r2SCAN predicts that silver copper antimonide (AgCuSb) [F-43m] ((001) biaxial strain, ε = -1.5%) has a wavenumber of the lowest-lying optical phonon at the Brillouin zone centre (negative if imaginary) of 99.43 cm^-1.